DFT results

According to r2SCAN, InPa(BO3)2 (C2/c) has a hole mass (at 4° from [10−1]) of 1.6 m_e, a hole mass (along b) of 1.7 m_e and a hole mass (at 8° from [101]) of 3.2 m_e.

According to r2SCAN, Ti4AuZnC2 (P-6m2) has a volume of 14 Å³/atom.